compound, system, functional, remark, peak cross-section of the O K-edge absorption (1st of 3 peaks) [Mb], peak cross-section of the O K-edge absorption (2nd of 3 peaks) [Mb], peak cross-section of the O K-edge absorption (3rd of 3 peaks) [Mb]
low-density amorphous structure of InGaZnO4 at 5.24 grams per cubic centimetre, "O atom (of a hydroxyl; neighbours Ga at 1.93 Å (which has 4 O), In at 2.36 Å (6 O), Zn at 2.44 Å (5 O); H at 0.967 Å; 0.97 Å from the defect) at interstitial H (charge +1; as a hydroxyl; nearest metals Ga at 2.5 Å, Zn at 2.7 Å, In at 2.9 Å, Ga at 3.0 Å and In at 3.0 Å), 1 eV smearing, energy calibration from the experimental ZnO peak position", r2SCAN with a full core hole, not checked against measurements; a learned potential made the glass, 1.14, 1.06, 0.36